Computed values

Calculations on the silver lead oxide Ag2PbO2 in C2/c ((001) in-plane biaxial strain of +3%, no out-of-plane cell relaxation) with CHGNet 0.3.0 (machine-learned potential) yield a strain energy per atom of 6.944 meV/atom and a mean in-plane stress (negative in compression) of 1.826 GPa.
Calculations on the hafnium zirconium niobium oxide HfZrNb2O8 in P-4m2 ((001) biaxial strain, ε = +1%) with PET-MAD-S 1.6 (machine-learned potential) yield a strain energy per atom of 3.850 meV/atom and a mean in-plane stress (negative in compression) of 5.647 GPa.
With PBE+D3(BJ), we obtain for In4Te2SeS in P3m1 ((0001) biaxial strain, ε = +4.5%) a strain energy per atom of 22.81 meV/atom and a mean in-plane stress (negative in compression) of 2.415 GPa.
Calculations on the Ag-Cu-In compound AgCu3In2 in Amm2 ((001) biaxial strain, ε = +2.4%) with GGA-PBEsol (remark: doubtful) yield a strain energy per atom of 7.041 meV/atom.